Simulation summary

| compound | space group | case | functional | remark | cleavage energy [J/m²] |
|---|---|---|---|---|---|
| FeAlO2Cl2 | Pmm2 | ultrathin sheet, 1L | rev-vdW-DF2 | not the ground state; doubtful | 0.22 |